First-principles data

When BaAlBSnO₆ (R3) is calculated with DFT-PBEsol (remark: doubtful: the cell and its end members may not have kept one structure), the formation energy referenced to the R3̄ phases of BaB₂SnO₆ and BaAl₂SnO₆ is 148.6 meV/atom.